| Crystal | Space group | Method | Remark | Formation energy [eV per atom] |
|---|---|---|---|---|
| Sc2HfN3 | P-3m1 | r2SCAN+SOC | - | -2.16 |
| Mg-Pd-Ag-Au compound Mg<sub>3</sub>Pd<sub>6</sub>Ag<sub>2</sub>Au | #12 | DFT (r2SCAN) | - | -0.48 |
| yttrium titanium silicide YTiSi | #129 | PET-OMat-S (machine-learned potential) | - | -0.68 |
| In3GaP4 | P-4m2 | PET-OMAD-S (machine-learned potential) | - | -0.24 |
| Re-Ni compound ReNi<sub>2</sub> | #63 | SevenNet-0 (machine-learned potential) | - | -0.08 |
| Li5Pt | P-62m | DFT (LDA) | - | -0.28 |
| lutetium aluminum niobium oxide LuAlNb<sub>2</sub>O<sub>8</sub> | #8 | r2SCAN+D3(BJ)-ATM | - | -3.16 |
| Ag-Ir-Cu-Al compound AgIrCuAl<sub>3</sub> | #10 | DFT (r2SCAN) | - | -0.31 |
| SrMgSF<sub>2</sub> | #99 | DFT (r2SCAN) | - | -3.23 |
| Y-Zr-Cu compound YZrCu<sub>2</sub> | #225 | DFT (r2SCAN) | - | -0.09 |
| strontium palladium oxide SrPdO<sub>3</sub> | #186 | LAK | doubtful: it includes the strain energy of another functional's geometry | -1.65 |
| Ti-W-Zn compound Ti<sub>4</sub>WZn<sub>3</sub> | #123 | PET-OMat-S (machine-learned potential) | - | -0.17 |
| K2LiAlH6 | Fm-3m | DFT (PBEsol) | - | -0.31 |
| Y-Ru-Al compound YRuAl | #189 | WC | - | -0.55 |
| lithium scandium yttrium selenide Li<sub>2</sub>ScYSe<sub>4</sub> | #10 | r2SCAN+D3(BJ) | doubtful: it includes the strain energy of another functional's geometry | -1.92 |
| yttrium silver silicide YAgSi | #187 | AM05 | - | -0.59 |